Computed values

Within CCSD(T)//ωB97X-D3(BJ), the gas-phase dissociation InH2(NEtMe) → InH2 + NEtMe (remark: not checked against measurements) is found to have a dissociation energy at 0 K of 2.80 eV.

Within transition-state theory on RPBE//r2SCAN+rVV10, the etch step (*Ge)(*GeH)(*Si)Si(OH) + H2O(g) → (*GeH)(*Si)Si(OH)2 + *GeH (H2O breaking the Si-Ge back bond) on H/Si0.5Ge0.5(100)-(2×1) at a coverage of one H on each dimer atom (reacting Si initially bonded to O (1.66 Å), Si (2.36 Å), Ge (2.40 Å) and Ge (2.47 Å), breaking the 2.40 Å bond, cell area 1.22 nm²) (remark: r2SCAN+rVV10 missed its lab check on barriers; one random arrangement of the alloy) is found to have a log₁₀[r(1 Torr, 25 °C)/s⁻¹] for reaction from the gas phase (r per free site) of -22.9, a log₁₀[r(1 Torr, 250 °C)/s⁻¹] for reaction from the gas phase (r per free site) of -12.4 and a log₁₀[r(1 Torr, 600 °C)/s⁻¹] for reaction from the gas phase (r per free site) of -6.7.

the reaction Mo((CH3)3CN)2(NH2)* → Mo((CH3)3CNH)((CH3)3CN)(NH)* on Mo/N-terminated β-Mo2N(001) was studied in harmonic transition-state theory on rev-vdW-DF2 (remark: this method missed its lab check on barriers; the program warned about an electronic state), where its log10(k_f/s⁻¹) at 200 °C equals 0.6, its log10(k_f/s⁻¹) at 300 °C equals 2.9, its log10(k_f/s⁻¹) at 400 °C equals 4.6 and its log10 of the reverse rate coefficient in s⁻¹ at 300 °C equals 4.3.

Within r²SCAN, tetragonal (P42/nmc) ZrO2 with Sr on 6.25% of the cation sites and compensating vacancies on 3.12% of the O sites (clamped to the polar phase's (111) plane at +2% biaxial strain, in its own lowest orientation, one quasi-random Zr30Sr2O62 cell) (remark: not checked against measurements; the tetragonal cell is distorted, and is tetragonal only on average) is found to have a computed bandgap (counting any defect levels) of 4.29 eV.